DFT results

- BaVN3 (No. 63): r²SCAN+SOC volume 15.6 Å³ per atom
- ordered In0.5Ga1.5CuO3 (No. 12): MACE-MPA-0 (machine-learned potential) volume 12.1 Å³ per atom